Computed values

KTlSe3(110) surface (#36), 6.0 Å film
functional: HSE06
average nearest-neighbor distance ⟨dNN⟩: 2.690 angstrom
film thickness measured between the outermost atomic centers: 5.887 angstrom
shortest interatomic distance: 2.358 angstrom